DFT results

1. Ni4BeB4 (C2/c): r2SCAN density 6.78 g/cm³, energy above competing phases 58 meV/atom, cohesive energy 5.46 eV/atom, states at Fermi level 0.31 per eV per atom
2. MgPb2P2 (R-3m): r²SCAN with spin-orbit coupling band gap by r2SCAN with spin-orbit coupling 0.00 eV, topological band gap by r2SCAN 0.00 eV